Calculated properties

BaSrHfZrO6 [P2/m]
functional: DFT-PBE
remark: doubtful: the cell and its end members may not have kept one structure
BaSrZr<sub>2</sub>O<sub>6</sub>–BaSrHf<sub>2</sub>O<sub>6</sub> mixing energy (Cmmm endmembers as reference): 0.109 meV atom⁻¹